DFT results

## alpha-aluminum(III) oxide, substitutional niobium on the aluminum site (Nb(Al)), charge +1, spin 1/2, about C1 symmetry, nucleus: Al with 6 O at 1.85 to 1.98 Å, 3.59 Å from the atom with the most spin
DD-PBE0 on HSE06 geometries results
remark: the isotropic part lacks core polarization
²⁷Al Fermi contact coupling A_iso: 11.5 MHz
²⁷Al dipolar hyperfine coupling b (A_∥ = a_iso + 2b): 0.99 MHz

## wurtzite aluminium nitride (P6_3mc), hafnium–lithium defect pair (Hf(Al)–Li(Al)), charge +1, spin 1, about Cs symmetry, nucleus: Al with 4 N at 1.87 to 1.91 Å, 1.91 Å from the atom with the most spin, mean of 2 alike
r2SCAN on HSE06 geometries results
remark: the isotropic part lacks core polarization
²⁷Al Fermi contact coupling A_iso: -12.4 MHz
²⁷Al dipolar hyperfine coupling b (A_∥ = a_iso + 2b): 0.64 MHz